{"formula": "amorphous InGaZnO4", "case": "O atom (bonded to 2 In, 1 Ga and 1 Zn; 2.69 Å from the defect) at an O vacancy holding one H (charge -1; as H on metal; the missing O was bonded to 2 In and 2 Zn; nearest metals In at 2.0 Å, Zn at 2.0 Å, In at 2.5 Å, Zn at 2.8 Å and Ga at 3.6 Å)", "xc": "HSE06 on r²SCAN geometries", "remark": "such values missed their lab check; a learned potential made the glass; it may ionize in a larger cell; metals trap two of the electrons, and in HSE06 such forms are almost never as stable as charge +1", "¹⁷O QCC (C_Q) [MHz]": 4.89}